Calculated properties

crystal & symmetry & case & functional & result \\
\hline
GaNaS$_{2}$ & P$\bar{3}$m1, No. 164 & - & DFT-LDA & m$_{e}$* 0.44 m_e \\
CdTl2Cl2 & I4/mmm & - & r²SCAN & average high-frequency dielectric constant 4.796; directionally averaged long-wavelength refractive index 2.190 \\
ZnCdMgO$_{3}$ & P3m1, No. 156 & at 15 GPa & GGA-PBEsol & volume per atom 12 Å^3/atom \\
B$_{2}$PSb & R3m, No. 160 & +4.5% equibiaxial strain in (0001) & r²SCAN & lowest optical phonon frequency at Γ (imaginary shown as negative) 154.7 cm^-1; lattice thermal conductivity at 300 K, averaged over x, y and z 58.63 W/(m K); c-axis lattice thermal conductivity at 300 K 62.61 W/(m K); average κ$_{L}$ at 300 K (isotopically pure) 62.73 W/(m K) \\